First-principles data

ZnSn$_{3}$O$_{4}$ (space group #107), nanosheet, thickness of 2 layers; r²SCAN+D3(BJ) (remark: doubtful); EA: 3.67 eV
IrCuAl$_{4}$(100) slab (space group #97), slab thickness = 6.1 Å; PBE; average nearest-neighbour interatomic distance: 2.477 Å; extent of the slab's atomic coordinates along the surface normal: 5.067 Å; shortest interatomic distance: 2.450 Å